Calculated properties

Sb$_2$SeTe$_2$ (R3m), ultrathin sheet, 3-layer slab | r2SCAN+D3(BJ) | mean distance to the nearest neighbour: 2.950 Å | height between the outermost atoms: 27.39 Å | mean spacing of the layers: 10.08 Å